DFT results

bare TiN(100), reaction Si2Cl6 → Si(SiCl3)Cl2* + Cl* at a full inhibitor layer of aniline (bound by aniline → C6H6N* + ½ H2; 4.5 per nm²), less one molecule per cell,, 1.78 nm² cell, gas at 10 Pa; transition-state theory on rev-vdW-DF2//r2SCAN+rVV10 (remark: not checked against measurements; from a constrained structure, not a true saddle; the product can fall back, so it assumes a further step that takes 1 s; the top may be a constrained point on the way into the layer; with estimated vibrations); common logarithm of the net per-site reaction rate in s⁻¹ at 250 °C, competition from other reactions ignored -4.7; common logarithm of the net per-site reaction rate in s⁻¹ at 400 °C, competition from other reactions ignored -5.7; common logarithm of the net per-site reaction rate in s⁻¹ at 550 °C, competition from other reactions ignored -7.2